Calculated properties

Crystal	Theory	Remark	Migration barrier of the pair of substitutional Ta and a vacancy on Rh sites (along [1-10]) [eV]	Migration barrier of the pair of substitutional Ta and a vacancy on Rh sites (along [11-2]) [eV]
migration of Ta along a Σ3 [1-10](111) symmetric tilt grain boundary in fcc-Rh	RPBE	the same calculation in r2SCAN missed its lab check	1.75	1.75